DFT results

rev-vdW-DF2 run on decomposition of surface-bound cyclo[CH(SiH2)CHCHCHCH] to surface cyclopentadienyl and surface SiH2 on NiSi2(111) terminated by Si finished: r(Si···C) of the scissile bond in the transition structure = 2.51 Å, absolute value of the transition-state imaginary frequency, frozen slab = 196 1/cm, net atomic Bader charges summed over the adsorbate in the transition state = -0.54 e, ZPE difference between transition state and initial state = -0.07 eV
rev-vdW-DF2 run on cyclo[CH(SiCl3)CHCHCHCH]* → (Cp)* + SiCl3* on RhSi(011) (Si termination, structure type MnP, b < a < c) finished: r(Si···C) of the scissile bond in the transition structure = 2.59 Å, absolute value of the transition-state imaginary frequency, frozen slab = 113 1/cm, net atomic Bader charges summed over the adsorbate in the transition state = -1.24 e, ZPE difference between transition state and initial state = -0.10 eV
rev-vdW-DF2 run on decomposition of surface-bound cyclo[CH(SiH3)CHCHCHCH] to surface cyclopentadienyl and surface SiH3 on TaSi2(10-12) terminated by Si finished: r(Si···C) of the scissile bond in the transition structure = 2.54 Å, absolute value of the transition-state imaginary frequency, frozen slab = 135 1/cm, net atomic Bader charges summed over the adsorbate in the transition state = -0.81 e, ZPE difference between transition state and initial state = -0.06 eV
rev-vdW-DF2 run on elementary step SiH(CH3)3* + * → SiH(CH3)2* + CH3* on Mo(110) (remark: it probably has a faster way to split) finished: r(Si···C) of the scissile bond in the transition structure = 2.09 Å, absolute value of the transition-state imaginary frequency, frozen slab = 224 1/cm, net atomic Bader charges summed over the adsorbate in the transition state = -0.53 e, ZPE difference between transition state and initial state = -0.09 eV
rev-vdW-DF2 run on Si(CH3)3(OC(CF3)(CHC(CF3)(O)))* → Si(CH3)2(OC(CF3)(CHC(CF3)(O)))* + CH3* on the Ru(0001) surface finished: r(Si···C) of the scissile bond in the transition structure = 2.01 Å, absolute value of the transition-state imaginary frequency, frozen slab = 192 1/cm, net atomic Bader charges summed over the adsorbate in the transition state = -1.06 e, ZPE difference between transition state and initial state = -0.04 eV
rev-vdW-DF2 run on the reaction cyclo[CH(SiI)CHCHCHCH]* → (Cp)* + SiI* on Si-terminated C54-TiSi2(111) finished: r(Si···C) of the scissile bond in the transition structure = 3.06 Å, absolute value of the transition-state imaginary frequency, frozen slab = 28 1/cm, net atomic Bader charges summed over the adsorbate in the transition state = -0.75 e, ZPE difference between transition state and initial state = -0.03 eV